Computed values

r2SCAN+rVV10 predicts that DyCe₃K₄S₈ (space group R3̄m) has a nearest neighbours (Dy–S) of 2.78 Å, a nearest neighbours (Ce–S) of 2.86 Å and a nearest neighbours (K–S) of 3.19 Å.
r2SCAN gives GaRh₄La₂Sb₃ (space group P4̄m2) a nearest neighbours (Rh–Ga) of 2.58 Å, a nearest neighbours (Rh–Sb) of 2.58 Å and a nearest neighbours (La–Rh) of 3.39 Å.
r2SCAN gives Rb4K2Be2O5 (space group C2/m) a nearest neighbours (Be–O) of 1.57 Å, a nearest neighbours (K–O) of 2.64 Å and a nearest neighbours (Rb–O) of 2.75 Å.
r2SCAN gives Y₅Si₂Bi (space group I4/mcm) a nearest neighbours (Y–Si) of 2.89 Å and a nearest neighbours (Y–Bi) of 3.34 Å.
r2SCAN+rVV10 predicts that InRb₂Cs₃Br₆ (space group C2/m) has a nearest neighbours (In–Br) of 3.35 Å, a nearest neighbours (Rb–Br) of 3.41 Å and a nearest neighbours (Cs–Br) of 3.56 Å.
r2SCAN predicts that AlInAu₂Pd₂Ti₂ (space group P4̄m2) has a nearest neighbours (Pd–Al) of 2.67 Å, a nearest neighbours (Ti–Pd) of 2.67 Å, a nearest neighbours (Ti–Au) of 2.72 Å and a nearest neighbours (Au–In) of 2.84 Å.
r2SCAN gives TaNbMn4 (space group P-3m1) a nearest neighbours (Mn–Mn) of 2.42 Å, a nearest neighbours (Ta–Mn) of 2.89 Å and a nearest neighbours (Nb–Mn) of 2.90 Å.
r2SCAN gives KPuO₆As (space group P1̄) a nearest neighbours (As–O) of 1.68 Å, a nearest neighbours (Pu–O) of 1.75 Å and a nearest neighbours (K–O) of 2.66 Å.
r2SCAN gives Zn₄AuAg₃La₂ (space group P4̄m2) a nearest neighbours (Ag–Zn) of 2.53 Å, a nearest neighbours (Au–Zn) of 2.60 Å and a nearest neighbours (La–Ag) of 3.38 Å.
r2SCAN+rVV10 gives Fr₂ICl (space group R3̄m) a nearest neighbours (Fr–Cl) of 3.56 Å and a nearest neighbours (Fr–I) of 3.87 Å.
r2SCAN predicts that CuLuPbSe₃ (space group Cmcm) has a nearest neighbours (Cu–Se) of 2.43 Å, a nearest neighbours (Lu–Se) of 2.81 Å and a nearest neighbours (Pb–Se) of 3.14 Å.
r2SCAN+rVV10 gives Nb2PdTe5 (space group C2/m) a nearest neighbours (Pd–Te) of 2.60 Å and a nearest neighbours (Nb–Te) of 2.78 Å.
r2SCAN gives Eu₂LiGe₃ (space group Pnnm) a nearest neighbours (Ge–Ge) of 2.45 Å, a nearest neighbours (Li–Ge) of 2.71 Å and a nearest neighbours (Eu–Ge) of 3.00 Å.
r2SCAN+U predicts that U₃Ba₄O₁₀ (space group C2) has a nearest neighbours (U–O) of 2.23 Å and a nearest neighbours (Ba–O) of 2.52 Å.
r2SCAN gives Sr2AlUS6 (space group P21/c) a nearest neighbours (Al–S) of 2.41 Å, a nearest neighbours (U–S) of 2.59 Å and a nearest neighbours (Sr–S) of 3.00 Å.
r2SCAN gives Ni2Ru2Ir5 (space group P-1) a nearest neighbours (Ir–Ir) of 2.63 Å, a nearest neighbours (Ni–Ru) of 2.63 Å, a nearest neighbours (Ru–Ru) of 2.63 Å and a nearest neighbours (Ru–Ir) of 2.65 Å.
r2SCAN predicts that Ta₇Ba₈O₂₄ (space group P3m1) has a nearest neighbours (Ta–O) of 1.85 Å and a nearest neighbours (Ba–O) of 2.63 Å.
r2SCAN gives Co7Ni9 (space group Pm-3m) a nearest neighbours (Co–Ni) of 2.41 Å and a nearest neighbours (Ni–Ni) of 2.43 Å.
r2SCAN+rVV10 predicts that PuTl₂NaI₆ (space group R3) has a nearest neighbours (Pu–I) of 3.08 Å, a nearest neighbours (Na–I) of 3.12 Å and a nearest neighbours (Tl–I) of 3.47 Å.
r2SCAN gives Sc2Pd4In3 (space group P-3m1) a nearest neighbours (Sc–Pd) of 2.75 Å and a nearest neighbours (Pd–In) of 2.76 Å.
r2SCAN+rVV10 predicts that InCmBr₆ (space group C2) has a nearest neighbours (In–Br) of 2.69 Å and a nearest neighbours (Cm–Br) of 2.86 Å.
r2SCAN predicts that TiNiSi-type AlPdHo has a nearest neighbours (Pd–Al) of 2.58 Å and a nearest neighbours (Ho–Pd) of 2.82 Å.
r2SCAN predicts that PbTl₂P₂O₇ (space group R32) has a nearest neighbours (P–O) of 1.52 Å, a nearest neighbours (Pb–O) of 2.55 Å and a nearest neighbours (Tl–O) of 2.67 Å.
r2SCAN predicts that GdSeO₃Br (space group Pnma) has a nearest neighbours (Se–O) of 1.68 Å, a nearest neighbours (Gd–O) of 2.24 Å and a nearest neighbours (Gd–Br) of 2.92 Å.
r2SCAN predicts that Sc₂BiSbO₈ (space group Cmmm) has a nearest neighbours (Sb–O) of 1.96 Å, a nearest neighbours (Bi–O) of 2.04 Å and a nearest neighbours (Sc–O) of 2.08 Å.
r2SCAN gives bcc Sn a nearest neighbours (Sn–Sn) of 3.27 Å.
r2SCAN gives YCe₂LaS₄ (space group P2/m) a nearest neighbours (Y–S) of 2.81 Å, a nearest neighbours (Ce–S) of 2.86 Å and a nearest neighbours (La–S) of 2.90 Å.
r2SCAN gives Rh₂BaB₂ (space group Fddd) a nearest neighbours (Rh–B) of 2.13 Å and a nearest neighbours (Ba–Rh) of 3.12 Å.
r2SCAN gives Ga₇Zn₅ (space group C2/m) a nearest neighbours (Zn–Ga) of 2.56 Å, a nearest neighbours (Ga–Ga) of 2.57 Å and a nearest neighbours (Zn–Zn) of 2.67 Å.
r2SCAN gives Au₆Pd₅Zr (space group Cmmm) a nearest neighbours (Zr–Pd) of 2.81 Å and a nearest neighbours (Pd–Au) of 2.83 Å.
r2SCAN predicts that Sn₅Mg₄ (space group I4/mmm) has a nearest neighbours (Mg–Sn) of 3.15 Å.
r2SCAN gives Ga₆Rh (space group C2/c) a nearest neighbours (Ga–Ga) of 2.53 Å and a nearest neighbours (Rh–Ga) of 2.54 Å.